Relaxed structures from a DFT study of a Ga vacancy near the interface of pseudomorphic Al0.5Ga0.5N on GaN(0001)

They can include metastable forms and reference structures, such as a clean host or a free molecule. Learned potentials proposed many of the starting structures, and made any amorphous part.

A periodic cell (Al80Ga239N320, charge -3), relaxed in HSE06:
639
Lattice="12.7344 11.0283 0 -12.7344 11.0283 0 0 0 25.6158" pbc="T T T"
N -0.011 1.843 0.74
N -4.779 4.59 0.689
N -1.594 4.594 0.735
N 1.582 4.598 0.69
N 4.765 4.608 0.734
N -6.37 7.343 0.69
N -3.181 7.343 0.738
N -0.006 7.352 0.689
N 3.177 7.362 0.737
N 6.365 7.355 0.688
N -11.142 10.11 0.732
N -7.969 10.087 0.688
N -4.772 10.096 0.734
N -1.594 10.108 0.688
N 1.592 10.114 0.734
N 4.772 10.11 0.689
N 7.961 10.112 0.733
N 11.141 10.113 0.69
N -9.576 12.87 0.688
N -3.166 12.871 0.692
N 0.014 12.87 0.739
N 3.186 12.865 0.69
N 6.368 12.866 0.734
N 9.543 12.865 0.69
N -4.764 15.639 0.691
N -1.584 15.629 0.735
N 1.592 15.619 0.691
N 4.778 15.62 0.735
N -3.173 18.393 0.739
N 0.001 18.38 0.69
N 3.183 18.369 0.74
N -6.366 12.869 0.979
Ga -3.189 3.674 1.337
Ga 0.008 3.68 1.35
Ga 3.189 3.667 1.324
Ga -4.783 6.433 1.335
Ga 1.586 6.43 1.333
Ga 4.778 6.427 1.339
Ga -9.54 9.195 1.343
Ga -6.374 9.201 1.324
Ga -3.189 9.197 1.339
Ga -0.012 9.191 1.332
Ga 3.184 9.194 1.349
Ga 6.362 9.181 1.332
Ga -1.603 11.95 1.329
Ga 4.771 11.942 1.338
Ga 11.136 11.947 1.339
Ga -11.133 11.954 1.343
Ga -7.939 11.96 1.269
Ga -4.796 11.965 1.298
Ga -6.363 14.68 1.297
Ga -3.199 14.697 1.326
Ga 0.001 14.707 1.35
Ga 3.178 14.701 1.337
Ga -4.778 17.453 1.328
Ga -1.586 17.464 1.348
Ga 1.587 17.456 1.338
Ga 4.782 17.466 1.349
Ga 0.001 20.219 1.331
Ga -1.589 6.436 1.35
Ga 9.559 9.195 1.351
Ga 7.962 11.948 1.351
Ga 1.596 11.952 1.352
Ga 6.372 14.707 1.351
N -3.188 3.674 3.304
N -0.002 3.678 3.312
N 3.176 3.678 3.303
N -4.779 6.428 3.303
N -1.589 6.431 3.312
N 1.587 6.434 3.303
N 4.771 6.447 3.308
N -9.558 9.18 3.311
N -6.371 9.184 3.303
N -3.176 9.181 3.309
N -0.001 9.189 3.301
N 3.184 9.197 3.311
N 6.364 9.194 3.301
N 9.553 9.198 3.312
N -11.155 11.947 3.311
N -7.998 11.925 3.311
N -4.739 11.928 3.324
N -1.582 11.945 3.303
N 1.598 11.949 3.313
N 4.774 11.947 3.303
N 7.958 11.949 3.311
N 11.134 11.948 3.305
N -6.366 14.747 3.324
N -3.182 14.707 3.304
N 0.004 14.706 3.313
N 3.182 14.702 3.304
N 6.368 14.703 3.312
N -4.773 17.474 3.302
N -1.588 17.465 3.312
N 1.587 17.456 3.305
N 4.777 17.458 3.312
N -0.005 20.217 3.301
Ga -6.371 12.865 3.808
Ga -0.002 1.838 3.929
Ga -4.776 4.597 3.935
Ga -1.592 4.594 3.931
Ga 1.596 4.594 3.93
Ga 4.777 4.597 3.921
Ga -6.367 7.358 3.931
Ga -3.185 7.352 3.928
Ga 0 7.353 3.932
Ga 3.182 7.353 3.927
Ga 6.367 7.35 3.928
Ga -11.142 10.11 3.925
Ga -7.963 10.114 3.924
Ga -4.774 10.112 3.921
Ga -1.595 10.111 3.928
Ga 1.588 10.11 3.93
Ga 4.776 10.109 3.934
Ga 7.957 10.108 3.931
Ga 11.145 10.111 3.934
Ga -9.549 12.862 3.924
Ga -3.184 12.863 3.926
Ga -0.002 12.865 3.929
Ga 3.185 12.867 3.937
Ga 6.365 12.865 3.933
Ga 9.549 12.867 3.937
Ga -4.779 15.626 3.925
Ga -1.597 15.621 3.927
Ga 1.59 15.622 3.936
Ga 4.774 15.623 3.932
Ga -3.185 18.382 3.928
Ga 0 18.382 3.933
Ga 3.181 18.379 3.929
N -0.005 1.838 5.896
N -4.777 4.593 5.899
N -1.595 4.594 5.897
N 1.587 4.598 5.897
N 4.767 4.601 5.896
N -6.368 7.347 5.897
N -3.185 7.349 5.895
N -0.002 7.353 5.897
N 3.18 7.356 5.895
N 6.366 7.356 5.896
N -11.146 10.108 5.894
N -7.961 10.101 5.898
N -4.776 10.1 5.896
N -1.591 10.108 5.896
N 1.59 10.11 5.896
N 4.775 10.111 5.898
N 7.957 10.111 5.896
N 11.142 10.111 5.899
N -9.56 12.87 5.898
N -6.369 12.866 5.852
N -3.176 12.87 5.899
N 0.002 12.866 5.897
N 3.185 12.866 5.9
N 6.366 12.866 5.897
N 9.548 12.866 5.899
N -4.769 15.63 5.899
N -1.589 15.626 5.896
N 1.593 15.622 5.899
N 4.774 15.621 5.897
N -3.183 18.384 5.896
N 0 18.381 5.898
N 3.181 18.377 5.896
Ga -3.185 3.676 6.526
Ga -0.001 3.676 6.522
Ga 3.183 3.677 6.517
Ga -4.776 6.434 6.523
Ga -1.594 6.433 6.523
Ga 1.591 6.434 6.521
Ga 4.774 6.432 6.519
Ga -9.551 9.191 6.519
Ga -6.368 9.191 6.517
Ga -3.187 9.191 6.519
Ga -0.003 9.191 6.522
Ga 3.181 9.19 6.523
Ga 6.366 9.189 6.523
Ga 9.55 9.19 6.523
Ga -11.142 11.948 6.519
Ga -1.594 11.948 6.52
Ga 1.59 11.947 6.524
Ga 4.775 11.947 6.526
Ga 7.957 11.947 6.526
Ga 11.142 11.948 6.525
Ga -7.95 11.953 6.491
Ga -4.787 11.953 6.49
Ga -6.369 14.693 6.49
Ga -3.184 14.705 6.518
Ga -0.002 14.704 6.523
Ga 3.183 14.704 6.526
Ga 6.366 14.704 6.526
Ga -4.776 17.461 6.52
Ga -1.593 17.462 6.521
Ga 1.591 17.462 6.524
Ga 4.774 17.461 6.522
Ga 0.001 20.22 6.523
N -3.185 3.676 8.487
N -0.003 3.676 8.487
N 3.18 3.678 8.482
N -4.776 6.431 8.485
N -1.593 6.432 8.487
N 1.59 6.434 8.484
N 4.774 6.436 8.485
N -9.555 9.188 8.486
N -6.368 9.187 8.482
N -3.183 9.188 8.486
N 0 9.19 8.485
N 3.182 9.191 8.488
N 6.366 9.192 8.485
N 9.549 9.192 8.488
N -11.147 11.946 8.486
N -7.96 11.947 8.468
N -4.777 11.947 8.471
N -1.59 11.946 8.484
N 1.592 11.947 8.489
N 4.775 11.948 8.487
N 7.957 11.948 8.49
N 11.14 11.948 8.486
N -6.369 14.704 8.47
N -3.183 14.706 8.483
N 0 14.704 8.488
N 3.183 14.704 8.487
N 6.366 14.703 8.489
N -4.776 17.465 8.483
N -1.593 17.462 8.487
N 1.59 17.461 8.486
N 4.774 17.459 8.488
N -0.002 20.218 8.485
Ga -0.002 1.837 9.116
Ga -4.776 4.596 9.116
Ga -1.594 4.595 9.117
Ga 1.592 4.595 9.112
Ga 4.776 4.592 9.104
Ga -6.368 7.354 9.112
Ga -3.186 7.352 9.115
Ga 0 7.353 9.113
Ga 3.182 7.351 9.115
Ga 6.367 7.353 9.112
Ga -11.145 10.109 9.114
Ga -7.959 10.113 9.102
Ga -4.778 10.112 9.105
Ga -1.593 10.11 9.111
Ga 1.589 10.108 9.117
Ga 4.775 10.109 9.116
Ga 7.956 10.108 9.118
Ga 11.142 10.11 9.115
Ga -9.548 12.866 9.102
Ga -6.37 12.866 9.098
Ga -3.187 12.865 9.102
Ga -0.003 12.865 9.116
Ga 3.183 12.867 9.117
Ga 6.365 12.865 9.12
Ga 9.551 12.867 9.117
Ga -4.779 15.622 9.102
Ga -1.595 15.622 9.114
Ga 1.591 15.624 9.115
Ga 4.773 15.623 9.119
Ga -3.187 18.379 9.115
Ga 0 18.381 9.114
Ga 3.181 18.38 9.116
N -0.005 1.837 11.078
N -4.775 4.595 11.075
N -1.597 4.593 11.079
N 1.591 4.597 11.071
N 4.771 4.594 11.07
N -3.188 7.35 11.077
N -6.367 7.352 11.071
N 0 7.353 11.072
N 3.179 7.352 11.077
N 6.368 7.355 11.071
N -11.148 10.107 11.076
N -7.959 10.11 11.064
N -4.779 10.107 11.07
N -1.59 10.11 11.071
N 1.588 10.108 11.079
N 4.776 10.111 11.074
N 7.955 10.108 11.08
N 11.143 10.111 11.074
N -9.551 12.867 11.064
N -6.371 12.865 11.065
N -3.183 12.867 11.064
N -0.003 12.865 11.078
N 3.185 12.867 11.075
N 6.363 12.864 11.082
N 9.551 12.867 11.075
N -4.775 15.625 11.064
N -1.595 15.623 11.077
N 1.593 15.624 11.074
N 4.772 15.621 11.08
N -3.187 18.38 11.078
N 0.001 18.382 11.073
N 3.18 18.378 11.078
Ga -3.187 3.675 11.718
Ga 0.001 3.677 11.704
Ga 3.181 3.674 11.708
Ga -4.779 6.432 11.715
Ga -1.592 6.435 11.705
Ga 1.588 6.432 11.714
Ga 4.776 6.433 11.7
Ga -9.549 9.192 11.7
Ga -6.371 9.19 11.708
Ga -3.185 9.192 11.7
Ga -0.004 9.189 11.715
Ga 3.184 9.191 11.706
Ga 6.363 9.188 11.716
Ga 9.551 9.191 11.706
Ga -11.141 11.949 11.7
Ga -7.962 11.947 11.705
Ga -4.776 11.949 11.694
Ga -1.597 11.946 11.711
Ga 1.591 11.948 11.706
Ga 4.771 11.945 11.719
Ga 7.96 11.948 11.708
Ga 11.139 11.946 11.717
Ga -6.367 14.704 11.694
Ga -3.189 14.702 11.708
Ga 0 14.705 11.704
Ga 3.18 14.703 11.718
Ga 6.368 14.705 11.707
Ga -4.779 17.459 11.711
Ga -1.591 17.462 11.703
Ga 1.588 17.46 11.716
Ga 4.776 17.463 11.704
Ga -0.003 20.217 11.715
N -4.746 11.965 13.647
N -6.338 14.723 13.647
N -3.215 3.658 13.684
N 0.029 3.694 13.657
N 3.151 3.659 13.674
N -4.807 6.415 13.681
N 1.56 6.416 13.68
N -1.562 6.451 13.658
N 4.805 6.452 13.653
N -9.522 9.207 13.653
N -6.399 9.172 13.674
N -3.154 9.208 13.653
N -0.031 9.173 13.681
N 3.213 9.209 13.659
N 6.336 9.174 13.682
N 9.58 9.209 13.659
N -7.991 11.93 13.67
N -1.623 11.93 13.677
N 4.744 11.93 13.685
N 11.111 11.93 13.683
N -11.114 11.965 13.653
N 1.622 11.965 13.659
N 7.988 11.965 13.661
N -3.215 14.687 13.674
N 0.031 14.722 13.657
N 3.152 14.686 13.684
N 6.397 14.722 13.661
N -4.807 17.445 13.677
N 1.56 17.444 13.682
N -1.562 17.48 13.656
N 4.804 17.478 13.657
N -0.032 20.201 13.681
Ga 0.003 1.84 14.279
Al -4.778 4.595 14.268
Ga -1.59 4.597 14.281
Al 1.59 4.594 14.263
Ga 4.777 4.596 14.274
Al -6.37 7.353 14.263
Ga -3.182 7.355 14.279
Al -0.002 7.352 14.267
Ga 3.185 7.353 14.279
Al 6.365 7.351 14.263
Ga -11.14 10.111 14.277
Al -7.961 10.11 14.26
Ga -4.775 10.112 14.274
Al -1.595 10.109 14.263
Ga 1.592 10.11 14.282
Al 4.773 10.107 14.269
Ga 7.96 10.11 14.283
Al 11.141 10.108 14.268
Al -9.552 12.865 14.26
Ga -6.366 12.868 14.271
Al -3.187 12.865 14.259
Ga 0 12.868 14.279
Al 3.18 12.865 14.269
Ga 6.369 12.868 14.283
Al 9.549 12.865 14.269
Al -4.779 15.622 14.259
Ga -1.591 15.625 14.277
Al 1.589 15.623 14.267
Ga 4.777 15.626 14.282
Ga -3.182 18.381 14.279
Al -0.003 18.38 14.267
Ga 3.185 18.383 14.279
N -7.993 10.091 16.149
N -9.585 12.847 16.149
N -3.217 12.847 16.149
N -4.809 15.606 16.149
N 0.028 1.855 16.233
N -4.809 4.576 16.161
N -1.565 4.612 16.235
N 1.556 4.578 16.154
N 4.803 4.613 16.224
N -6.401 7.332 16.154
N -0.034 7.334 16.159
N 6.334 7.334 16.154
N -3.156 7.369 16.232
N 3.211 7.369 16.232
N -11.115 10.126 16.23
N -4.748 10.126 16.224
N -1.625 10.09 16.154
N 1.619 10.126 16.236
N 4.742 10.09 16.162
N 7.987 10.125 16.237
N 11.11 10.091 16.161
N 3.15 12.847 16.162
N 9.517 12.847 16.162
N -6.34 12.883 16.219
N 0.028 12.883 16.232
N 6.395 12.882 16.238
N -1.562 15.642 16.229
N 1.559 15.605 16.16
N 4.803 15.64 16.236
N -3.155 18.398 16.232
N -0.033 18.363 16.159
N 3.212 18.397 16.232
Ga -3.193 3.671 16.812
Al 0.006 3.68 16.805
Ga 3.174 3.67 16.805
Ga -4.787 6.431 16.81
Al -1.588 6.438 16.806
Ga 1.581 6.427 16.811
Al 4.78 6.434 16.803
Al -9.544 9.196 16.803
Ga -6.379 9.187 16.805
Al -3.181 9.196 16.802
Ga -0.014 9.186 16.812
Al 3.187 9.192 16.807
Ga 6.357 9.181 16.813
Al 9.557 9.192 16.807
Ga -7.967 11.944 16.808
Ga -1.605 11.942 16.807
Ga 4.764 11.94 16.812
Al 7.964 11.949 16.807
Ga 11.135 11.942 16.812
Al -11.135 11.951 16.803
Al -4.774 11.952 16.801
Al 1.594 11.951 16.807
Al -6.363 14.705 16.801
Ga -3.195 14.699 16.802
Al 0.003 14.708 16.805
Ga 3.173 14.699 16.811
Al 6.372 14.708 16.806
Ga -4.786 17.454 16.808
Al -1.587 17.464 16.805
Ga 1.582 17.457 16.811
Al 4.781 17.467 16.805
Ga -0.007 20.214 16.812
N 0.032 3.697 18.693
N 3.147 3.659 18.748
N -1.559 6.454 18.695
N 4.809 6.455 18.688
N -9.519 9.21 18.688
N -6.402 9.169 18.748
N -3.149 9.21 18.687
N 3.216 9.21 18.697
N 9.585 9.21 18.697
N -7.991 11.93 18.749
N -11.11 11.966 18.688
N -4.743 11.968 18.68
N 1.625 11.967 18.696
N 7.992 11.966 18.698
N -6.334 14.724 18.68
N -3.212 14.689 18.745
N 0.034 14.724 18.693
N 6.401 14.724 18.697
N -1.557 17.482 18.694
N 4.809 17.48 18.693
N -3.217 3.658 18.765
N -4.808 6.415 18.763
N 1.558 6.416 18.763
N -0.035 9.173 18.766
N 6.335 9.17 18.767
N -1.623 11.928 18.755
N 4.743 11.928 18.767
N 11.11 11.929 18.765
N 3.152 14.685 18.765
N -4.808 17.446 18.756
N 1.56 17.443 18.764
N -0.03 20.201 18.765
Ga 0.015 1.843 19.345
Al -4.782 4.595 19.341
Ga -1.582 4.601 19.343
Al 1.589 4.59 19.342
Ga 4.785 4.594 19.343
Al -0.007 7.35 19.343
Al 6.36 7.34 19.346
Al -6.375 7.355 19.341
Ga -3.177 7.365 19.346
Ga 3.195 7.352 19.346
Ga -11.128 10.119 19.348
Al -7.962 10.112 19.344
Ga -4.773 10.12 19.343
Al -1.606 10.11 19.346
Ga 1.597 10.114 19.344
Al 4.768 10.102 19.342
Ga 7.967 10.11 19.344
Al 11.139 10.105 19.342
Al -9.551 12.864 19.344
Al -3.196 12.865 19.335
Ga 0.001 12.871 19.347
Al 3.175 12.862 19.34
Ga 6.375 12.871 19.342
Al 9.546 12.862 19.341
Al -4.783 15.615 19.335
Ga -1.589 15.626 19.345
Al 1.583 15.62 19.34
Ga 4.783 15.632 19.343
Ga -3.178 18.381 19.348
Al -0.006 18.378 19.342
Ga 3.193 18.392 19.345
Ga -6.36 12.872 19.368
N -4.811 4.573 21.229
N 1.549 4.58 21.226
N -6.403 7.324 21.226
N -0.039 7.335 21.23
N 6.333 7.327 21.232
N -7.99 10.078 21.21
N -1.633 10.094 21.232
N 4.74 10.087 21.231
N 11.11 10.091 21.229
N 3.15 12.845 21.229
N 9.513 12.846 21.229
N -9.594 12.857 21.21
N -3.21 12.86 21.202
N -4.795 15.606 21.202
N 1.559 15.602 21.228
N -0.032 18.363 21.23
N 0.027 1.858 21.296
N -1.565 4.613 21.298
N 4.79 4.615 21.273
N -3.155 7.37 21.297
N 3.212 7.371 21.298
N -11.108 10.13 21.301
N -4.753 10.114 21.272
N 1.62 10.128 21.299
N 7.989 10.126 21.3
N -6.335 12.887 21.294
N 0.032 12.885 21.297
N 6.397 12.882 21.299
N -1.555 15.646 21.296
N 4.806 15.638 21.299
N -3.151 18.4 21.298
N 3.214 18.395 21.296
Ga -3.194 3.671 21.872
Al 0.008 3.681 21.874
Ga 3.183 3.663 21.876
Ga -4.788 6.434 21.873
Al -1.59 6.44 21.875
Ga 1.581 6.426 21.874
Al 4.783 6.417 21.891
Al -9.529 9.205 21.886
Ga -6.381 9.199 21.876
Al -3.195 9.207 21.89
Ga -0.022 9.19 21.876
Al 3.185 9.19 21.876
Ga 6.357 9.171 21.876
Al 9.56 9.19 21.874
Ga 4.764 11.938 21.872
Al 7.965 11.947 21.873
Ga 11.137 11.943 21.873
Al -11.119 11.96 21.886
Al -4.773 11.957 21.927
Ga -1.627 11.952 21.891
Al 1.592 11.952 21.874
Al -6.359 14.704 21.927
Ga -3.205 14.693 21.876
Al 0.002 14.707 21.874
Ga 3.172 14.698 21.872
Al 6.373 14.708 21.872
Ga -4.788 17.43 21.892
Al -1.586 17.465 21.875
Ga 1.585 17.458 21.873
Al 4.782 17.468 21.874
Ga -0.001 20.218 21.877
Ga -7.951 11.953 21.956
N -4.532 11.858 23.7
N -6.323 14.964 23.7
N -3.222 3.655 23.829
N 0.026 3.701 23.768
N 3.134 3.662 23.825
N -4.811 6.403 23.829
N -1.555 6.442 23.767
N 1.549 6.419 23.83
N 4.782 6.492 23.773
N -9.537 9.155 23.772
N -6.406 9.155 23.825
N -3.133 9.168 23.773
N -0.034 9.172 23.831
N 3.21 9.225 23.767
N 6.334 9.176 23.831
N 9.594 9.228 23.766
N -8.206 11.805 23.782
N -1.571 11.936 23.838
N 4.746 11.928 23.829
N 11.091 11.933 23.829
N -11.167 11.976 23.772
N 1.643 11.972 23.766
N 7.99 11.968 23.766
N -3.202 14.695 23.826
N 0.043 14.727 23.767
N 3.153 14.682 23.83
N 6.403 14.719 23.766
N 1.553 17.427 23.829
N -4.773 17.489 23.839
N -1.546 17.488 23.767
N 4.812 17.469 23.768
N -0.035 20.2 23.831
Ga -0.008 1.845 24.398
Al -4.781 4.593 24.403
Ga -1.585 4.598 24.395
Al 1.596 4.59 24.401
Ga 4.818 4.563 24.381
Al 6.362 7.333 24.396
Al -6.371 7.36 24.401
Ga -3.178 7.353 24.395
Al -0.008 7.351 24.402
Ga 3.185 7.36 24.395
Ga -11.117 10.124 24.385
Al -7.974 10.129 24.389
Al -1.613 10.115 24.396
Ga 1.59 10.118 24.393
Al 4.77 10.103 24.402
Ga 7.965 10.108 24.392
Al 11.145 10.114 24.402
Ga -4.784 10.164 24.381
Al -9.542 12.845 24.389
Al -3.209 12.848 24.393
Ga 0.017 12.872 24.397
Al 3.185 12.863 24.404
Ga 6.372 12.867 24.395
Al 9.541 12.864 24.404
Al -4.804 15.614 24.393
Ga -1.594 15.623 24.391
Al 1.585 15.617 24.404
Ga 4.783 15.626 24.395
Ga -3.167 18.396 24.396
Al 0.001 18.38 24.402
Ga 3.184 18.369 24.398
